[r²SCAN+rVV10] orthorhombic V3B4(001) on top of rhombohedral NaYS2(0001) (remark: this method failed a lab check: work of separation): work of separation = 0.370 J/m²
[r²SCAN+rVV10 with HSE06 band edges] Pnma ScAlO3(100) on Fd-3m Ge(110): valence offset (film less substrate) = -4.28 eV, conduction offset (film less substrate) = 1.59 eV
[r²SCAN+rVV10 with HSE06 band edges] P-4m2 InGaAs2(100) [zincblende (110)] on P-3m1 Ba3MgNb2O9(11-20): valence offset (film less substrate) = 3.28 eV, conduction offset (film less substrate) = -0.418 eV
[r²SCAN+rVV10] cubic MgAg(111) on top of L12 NbRh3(111), fit 2: work of separation = 2.87 J/m², shortest distance across = 2.58 Å, contact potential = -1.57 eV
[r²SCAN+rVV10] face-centered cubic Ag(111) on top of orthorhombic Ca2SiO4(010), fit 2: shortest distance across = 2.38 Å, interface dipole = 1.65 eV
[r²SCAN+rVV10] anti-bixbyite Mg3P2(100) on top of emplectite BiCuS2(001): work of separation = 0.876 J/m², shortest distance across = 2.13 Å, interface dipole = -0.407 eV
[r²SCAN+rVV10] cubic RbF(100) on top of cubic Ge(100), fit 2: work of separation = 0.326 J/m², shortest distance across = 1.91 Å, interface dipole = -2.03 eV
[HSE06 with spin-orbit coupling where it matters, over all directions] SnGe7Te8 (R3m): electron effective mass = 0.22 electron masses
[r²SCAN+rVV10] hexagonal NdGa2(0001) on top of cubic Rb2Se(111) (remark: this method failed a lab check: work of separation): work of separation = 0.466 J/m²
[r²SCAN+rVV10] Pmmn Cu3Sn(100) on I-42m Cu2CdGeTe4(110) (remark: this method failed a lab check: work of separation): work of separation = 1.02 J/m²
[r2SCAN meta-GGA] CaIr2Zr2(103) surface (No. 139): work function = 3.16 eV
[r²SCAN+rVV10] cubic Laves phase NdPt2(110) on top of tetragonal InGaSb2(100) [zincblende (110)]: shortest distance across = 2.57 Å, interface dipole = -0.714 eV
[r²SCAN+rVV10 with HSE06 band edges] bilayer with WSeS on top of PtSe2 (remark: this method failed a lab check: barrier for holes): hole barrier from the lower sheet into the upper = 0.0522 eV
[r2SCAN meta-GGA] zinc-blende CdS: calculated band gap = 1.54 eV; vs experiment: band gap 2.4 eV (sphalerite)
[r²SCAN+rVV10] bcc Cr(100) on top of fcc Cu(111), fit 2: work of separation = 2.81 J/m², shortest distance across = 2.38 Å, contact potential = -1.14 eV
[r²SCAN+rVV10] Tl(0001) on a tungsten carbide-type MoC(10−11) substrate: work of separation = 1.73 J/m², work of adhesion (at most twice the metal's surface energy) = 0.938 J/m², contact angle = 0 degrees, spacing = 2.56 Å
[r²SCAN+rVV10] CaHI (No. 129): bulk modulus = 25 GPa
[r²SCAN+rVV10 with HSE06 band edges] β-PbF2(111)/cubic InP(111)B heterostructure, fit 2: valence offset (film less substrate) = -2.93 eV, conduction offset (film less substrate) = 1.12 eV
[HSE06+SOC] Al0.625Ga0.375As/In0.625Al0.375P on GaAs(001): electron barrier from the first layer into the second = -0.0644 eV, hole barrier from the first layer into the second = 0.295 eV, calculated first layer's gap = 1.95 eV, calculated second layer's gap = 2.19 eV
[r²SCAN+rVV10 with HSE06 band edges] orthorhombic Zn2SnO4(101) [spinel (111)]/hexagonal MoS2(0001) heterostructure: valence offset (film less substrate) = -0.168 eV, conduction offset (film less substrate) = 1.20 eV
[r²SCAN+rVV10] tetragonal AgAlSe2(110) on top of hexagonal BeO(10-10): work of separation = 0.863 J/m², shortest distance across = 1.87 Å, interface dipole = 1.09 eV
[a dielectric-dependent hybrid+SOC] β-Ga1.5In0.5O3/β-Al0.25In0.25Ga1.5O3 heterojunction on β-Al0.25In0.25Ga1.5O3(001): electron barrier from the first layer into the second = 0.294 eV, calculated first layer's gap = 4.58 eV, calculated second layer's gap = 4.93 eV
[r²SCAN+rVV10] trigonal Co2AlSi2(0001) on top of hexagonal Ru(10-10), fit 3: work of separation = 4.46 J/m², shortest distance across = 2.20 Å, contact potential = 0.247 eV
[r²SCAN+rVV10 with HSE06 band edges] orthorhombic Zn2SnO4(011) [spinel (111)] contacted by orthorhombic PtGe(001) (remark: this method failed a lab check: a barrier's change between two metals on one substrate): electron barrier = 0.569 eV, hole barrier = 2.25 eV
[r²SCAN+rVV10 with HSE06 band edges] trigonal BaMg2As2(0001)/tetragonal Nd2O2Te(101) heterostructure, fit 2 (remark: 4f levels left out): valence offset (film less substrate) = 0.584 eV, conduction offset (film less substrate) = -0.0149 eV
[r²SCAN+rVV10 with HSE06 band edges] P4/nmm SrTiN2(001) on P-43m Cu3VSe4(100): valence offset (film less substrate) = 0.828 eV, conduction offset (film less substrate) = 1.05 eV
[r2SCAN meta-GGA] a-ZrO2 with a TiW metal gate (remark: a learned potential made the glass): work function of the parted electrode = 3.69 eV, unrelaxed work of separation = 4.07 J/m²
[r²SCAN+rVV10 with HSE06 band edges] tetragonal AlInAs2(001) [zincblende (100)]/hexagonal MoTe2(0001) heterostructure: valence offset (film less substrate) = 0.404 eV, conduction offset (film less substrate) = 0.593 eV
[r2SCAN meta-GGA] β-Ga2O3(100) surface: ionization energy = 7.31 eV
[r²SCAN+rVV10 with HSE06 band edges] I41md TaAs(103) on Ia-3 Gd2O3(110) (remark: this method failed a lab check: a barrier's change between two metals on one substrate; 4f levels left out): electron barrier = 1.89 eV, hole barrier = 3.50 eV
[r²SCAN+rVV10] orthorhombic PbO(100) on top of tetragonal Ba2PbO4(110): work of separation = 0.429 J/m², shortest distance across = 2.66 Å, interface dipole = 0.0244 eV
[r²SCAN+rVV10] monoclinic Y2Si2O7(010) on top of tetragonal SnO2(110): work of separation = 1.12 J/m², shortest distance across = 2.05 Å, interface dipole = -2.44 eV